Computed values

Al4Ca in I4/mmm, randomly placed Al vacancies, 6.0 per 100 lattice sites, or 8% of the Al sites
functional: GGA-PBEsol
remark: the lattice partly rebuilt itself on relaxing; a cell changed shape, which a film might not allow
typical spacing from one calcium atom to the closest other calcium atom: 4.16 Å
typical interatomic distance from calcium to the closest aluminum atom: 3.15 Å
typical spacing from one aluminum atom to the closest other aluminum atom: 2.62 Å